crystal, symmetry, case, theory, result
monoclinic Zr2TiWSi4, Pm, biaxially strained by +0.75% in the (001) plane, PET-OMat-S (machine-learned potential), volume 16.2 Å³ per atom
orthorhombic Sc7Fe2Te2, Imm2, -, r2SCAN, calculated band gap 0.00 eV
monoclinic TaNbAs2, Pc, -, PET-MAD-S 1.6 (machine-learned potential), volume 17.5 Å³ per atom
MgBe3Po4, P-43m, -, HSE06, calculated smallest direct gap 2.014 eV